First-principles data

According to r2SCAN meta-GGA, LuPa3N4 (space group P4/nmm) has a net spin moment of 0.0 μ_B/atom. According to r2SCAN meta-GGA, InGa3N4 (space group I-42m) has a net spin moment of 0.0 μ_B/atom. According to r2SCAN meta-GGA, NiRh2Bi6 (space group P21/c) has a net spin moment of 0.0 μ_B/atom. According to r2SCAN meta-GGA, ReIrSi2 (space group P2_1) has a net spin moment of 0.0 μ_B/atom. At the r2SCAN meta-GGA level, Co2IrPd6Pt (space group P4/mmm) shows a net spin moment of 0.8 μ_B/atom. According to HSE06 hybrid DFT, AgCuGaAlTe4 (space group I-4) has a net spin moment of 0.0 μ_B/atom. According to r2SCAN meta-GGA, Zn11SnTe8Se4 (space group P1) has a net spin moment of 0.0 μ_B/atom. At the r2SCAN meta-GGA level, lithium hafnate (space group C2/c) shows a net spin moment of 0.0 μ_B/atom.